DFT results

TiNbCu (space group P4/nmm) | HISS+SOC | density of states N(E) averaged over approximately E$_{F}$ ± 0.2 eV 0.711 states/eV per atom